DFT results

| formula | space group | theory | result |
|---|---|---|---|
| Sc4PdGa2Al intermetallic | R-3m, #166 | DFT (r2SCAN) | Sc 3d orbital occupancy per atom 1.9; occupied Sc 3d band center relative to the Fermi level -2.10 eV; Pd 4d orbital occupancy per atom 9.2; occupied Pd 4d band center relative to the Fermi level -3.64 eV; Ga 4s orbital occupancy per atom 1.2; occupied Ga 4s band center relative to the Fermi level -6.80 eV |
| lanthanum rhodium phosphide La2Rh6P | Fm-3m, #225 | DFT (r2SCAN) | La 5d orbital occupancy per atom 2.2; occupied La 5d band center relative to the Fermi level -2.57 eV; La 4f orbital occupancy per atom 0.2; occupied La 4f band center relative to the Fermi level -1.92 eV; Rh 4d orbital occupancy per atom 8.3; occupied Rh 4d band center relative to the Fermi level -2.24 eV |
| NiCu intermetallic | P4/nmm, #129 | DFT (r2SCAN) | Ni 3d orbital occupancy per atom 8.8; occupied Ni 3d band center relative to the Fermi level -2.14 eV; Cu 3d orbital occupancy per atom 9.8; occupied Cu 3d band center relative to the Fermi level -3.01 eV |
| Ni2VSn intermetallic | C2/m, #12 | DFT (r2SCAN) | Ni 3d orbital occupancy per atom 8.9; occupied Ni 3d band center relative to the Fermi level -2.20 eV; V 3d orbital occupancy per atom 3.9; occupied V 3d band center relative to the Fermi level -2.11 eV; Sn 5s orbital occupancy per atom 1.4; occupied Sn 5s band center relative to the Fermi level -9.11 eV |
| La2Pt4Al3 intermetallic | Cmce, #64 | DFT (r2SCAN) | Al 3p orbital occupancy per atom 2.1; occupied Al 3p band center relative to the Fermi level -3.63 eV |
| La2Rh3AuGa4 intermetallic | P-4m2, #115 | DFT (r2SCAN) | Au 5d orbital occupancy per atom 9.5; occupied Au 5d band center relative to the Fermi level -5.44 eV; Ga 4s orbital occupancy per atom 1.2; occupied Ga 4s band center relative to the Fermi level -6.84 eV; Ga 4p orbital occupancy per atom 2.0; occupied Ga 4p band center relative to the Fermi level -3.00 eV |
| C14H15Br2NO | P-1, #2 | r2SCAN+rVV10 | N 2p orbital occupancy per atom 3.4; N 2p-band center vs. VBM (occupied states) -4.82 eV; Br 4p orbital occupancy per atom 5.0; Br 4p-band center vs. VBM (occupied states) -2.51 eV |
| Zr2SnGeTe2 | P-4m2 | DFT (r2SCAN) | Zr 4d orbital occupancy per atom 3.1; occupied Zr 4d band center relative to the Fermi level -2.88 eV; Sn 5s orbital occupancy per atom 1.3; occupied Sn 5s band center relative to the Fermi level -7.91 eV; Sn 5p orbital occupancy per atom 2.6; Ge 4s orbital occupancy per atom 1.4 |